When LaIr₄Sn₂GeSb₉ [P1] (temperature: 300, bands: hse06, carriers: electrons, doping: 19) is calculated with r²SCAN's bands fitted to HSE06's (with spin-orbit coupling), the band gap of the bands used, in HSE06 with spin-orbit coupling is 0.50 eV.
We ran r²SCAN's bands fitted to HSE06's (with spin-orbit coupling) on half-Heusler titanium nickel tin [F4̄3m] and found that its band gap of the bands used, in HSE06 with spin-orbit coupling is 0.61 eV.
We ran r²SCAN's bands fitted to HSE06's (with spin-orbit coupling) on Cu₂HgTiTe₄ [P4̄2m] (temperature: 900, bands: hse06, carriers: electrons, doping: 19) and found that its band gap of the bands used, in HSE06 with spin-orbit coupling is 1.39 eV.
When CdTe₂ [Pbca] (temperature: 600, bands: hse06, carriers: holes, doping: 19) is calculated with r²SCAN's bands fitted to HSE06's (with spin-orbit coupling), the band gap of the bands used, in HSE06 with spin-orbit coupling is 0.94 eV.
We ran r²SCAN's bands fitted to HSE06's (with spin-orbit coupling) on TiAuAl [F-43m] (temperature: 300, bands: hse06, carriers: holes, doping: 19) and found that its band gap of the bands used, in HSE06 with spin-orbit coupling is 1.01 eV.
When Ag₂HgSiTe₄ [I4̄] (temperature: 600, bands: hse06, carriers: electrons, doping: 19) is calculated with r²SCAN's bands fitted to HSE06's (with spin-orbit coupling), the band gap of the bands used, in HSE06 with spin-orbit coupling is 0.88 eV.
We ran r²SCAN's bands fitted to HSE06's (with spin-orbit coupling) on ordered SnSe₀.₇₅S₀.₂₅ [Pm] (temperature: 600, bands: hse06, carriers: holes, doping: 19) and found that its band gap of the bands used, in HSE06 with spin-orbit coupling is 0.95 eV.
We ran r²SCAN's bands fitted to HSE06's (with spin-orbit coupling) on Mg3Sb2 [I-42d] (temperature: 300, bands: hse06, carriers: electrons, doping: 19) and found that its band gap of the bands used, in HSE06 with spin-orbit coupling is 1.50 eV.